compound	symmetry	functional	magnetic moment per atom [μB per atom]
hexagonal Mo2P3	P63/mmc	DFT (r2SCAN)	0.0